With LDA, we obtain for Sc₈Co₇Rh in Pm-3m a density of 6.40 g/cm³, a decomposition energy (negative if stable) of 5 meV per atom and an electronic density of states at the Fermi level N(EF) of 0.47 per eV per atom.